Simulation summary

The B–Ge complex ($\mathrm{B_{C}}$–$\mathrm{Ge_{Si}}$) in 4H-silicon carbide (4H polytype, charge 0, spin 1/2, on the hexagonal site of Si and the quasi-cubic site of C, about C1 symmetry, nucleus: Si with 4 C at 1.88 to 1.89 Å, 4.81 Å from the atom with the most spin) was studied in r2SCAN on HSE06 geometries (remark: rough, as it's sensitive to the k-mesh; the isotropic part lacks core polarization), where its isotropic ²⁹Si hyperfine coupling a equals 8.24 MHz and its axial ²⁹Si hyperfine coupling b (A∥ = a + 2b) equals -2.57 MHz.